{"compound": "MgTeMoO6", "space_group": "P2_12_12", "system": "two-dimensional (2D) nanosheet, 1 layer", "method": "rVV10", "cleavage energy [J/m2]": 0.54}
{"compound": "pyrochlore Lu2Ir2O7", "system": "neutral vacancy on the O sublattice (V_O) (next to 2 Ir), 44-atom cell, from the pure elements", "method": "BLYP", "remark": "doubtful: it includes the strain energy of another functional's geometry", "defect formation energy [eV]": 2.98}
{"compound": "Cu2ZnSnSSe3", "space_group": "P1", "system": "Pb dopant on a Sn site (Pb_Sn), 1 in 4", "method": "r²SCAN", "substitution energy [eV]": 0.56}
{"compound": "ordered In0.25Al0.75P0.5As0.5", "space_group": "R3m", "method": "HSE", "theoretical widest gap near the Fermi level [eV]": 1.985, "theoretical gap between filled and empty levels [eV]": 1.985}
{"compound": "MgCd2Cl6", "space_group": "C2/m", "system": "two-dimensional (2D) nanosheet, 2 layers", "method": "HSE06+D3", "theoretical band gap [eV]": 5.44}
{"compound": "(11-20)-oriented MgZn2N2 surface", "space_group": "P-3m1", "system": "5.0 Å film", "method": "r²SCAN", "ionization energy [eV]": 4.91}
{"compound": "W2MoS4Te2", "space_group": "Cm", "system": "two-dimensional (2D) nanosheet, 1 layer", "method": "SG4", "remark": "doubtful", "mean electron mass [m_e]": 0.63}
{"compound": "TiV3N2", "space_group": "Imma", "method": "GGA-PBEsol", "remark": "doubtful: the cell and its end members may not have kept one structure", "energy of mixing from Ti2N and V2N in the P42/mnm structure [meV/atom]": 7.008}
{"compound": "(10-10)-oriented MgZrSb2 surface", "space_group": "P-3m1", "system": "3.5 Å film", "method": "r²SCAN+SOC", "density of states within about 0.2 eV of the Fermi level [states/eV per atom]": 0.470}
{"compound": "W2RuPt", "space_group": "I4/mmm", "method": "GGA-PBEsol", "lowest optical phonon at the zone centre (negative if imaginary) [cm⁻¹]": 129.3}
{"compound": "Rh3Ni2", "space_group": "I4/mmm", "system": "Au dopant on a Rh site (Au_Rh) (next to 4 Ni and 8 Rh), 1 in 15", "method": "GGA-PBEsol", "density of states within about 0.4 eV of the Fermi level [states/eV per atom]": 1.716}
{"compound": "(001)-oriented MgCo4Ge6 surface", "space_group": "I-42m", "system": "8.6 Å film", "method": "GGA-PBEsol", "work function [eV]": 4.94}